First-principles data

| crystal | space group | case | theory | remark | result |
|---|---|---|---|---|---|
| *CH$_{3}$C(CH)CH$_{2}$ → *CH$_{3}$C(CH)CH + *H on Mo$_{3}$Si(110) (Si-terminated) | - | - | rev-vdW-DF2 | not checked against measurements | reaction energy with each species adsorbed separately 0.04 eV |
| the aqueous cleavage of the Ge-Si bond of GeHF2-SiH3 (a cluster model of SiGe) by OH⁻ | - | 3 further explicit waters, etchant at 1 mol/L, associative path | ωB97M-V/SMD//B3LYP-D4 | this method missed its lab check; no saddle was found, so a constrained structure stands in for it; in ωB97M-V/SMD it lies below a neighboring minimum, so is no barrier from that side | Gibbs free energy change at 25 °C from the separated reactants to transition state 1 (Ge-O bond-forming step) 30.6 kJ mol⁻¹ |
| rock salt YAs | - | at the r2SCAN equilibrium geometry | HSE06 + Boltzmann transport with a constant mean free path | not checked against measurements | transverse ordinary magnetoresistance Δρ/ρ$_{0}$ (three-axis mean, B × mean free path = 100 T·nm) 3.0 %; transverse ordinary magnetoresistance Δρ/ρ$_{0}$ (three-axis mean, B × mean free path = 1000 T·nm) 150 %; longitudinal orbital magnetoresistance Δρ/ρ at Bℓ = 100 T nm, averaged over three axes 0.23 %; longitudinal orbital magnetoresistance Δρ/ρ at Bℓ = 1000 T nm, averaged over three axes 1.9 % |
| Ir | Fm-3m | Rh on Ir's site at the intrinsic stacking fault on (111) | r2SCAN | - | QTAIM charge of Rh in the site adjacent to the fault plane 0.12 e; d$_{NN}$(Rh), site closest to fault plane 2.719 Å; net atomic charge of Rh from Bader analysis, far from the fault 0.13 e; nearest-neighbor distance of Rh far from the fault 2.72 Å; defect relaxation volume away from the fault, in the bulk-like region -0.5 Å^3 |